Calculated properties

| Crystal | Space group | Theory | Theoretical excess of the least direct gap over the band gap by G0W0, before the exciton [eV] |
|---|---|---|---|
| BeAl2SiN4 | I-42m | G0W0 from r²SCAN | 0.00 |